Computed values

| Formula | Space group | Method | SO split-off energy [eV] | Valence-band spin splitting [meV] | Coefficient α of the SOC-induced valence-band spin splitting [eV Å] | Spin-splitting energy ΔE (CB) [meV] | Conduction band spin splitting parameter α_c [eV Å] |
|---|---|---|---|---|---|---|---|
| Li2Ga2Se3S | No. 5 | r²SCAN with spin–orbit coupling | 0.33 | 4 | 0.14 | 0.00 | 0.09 |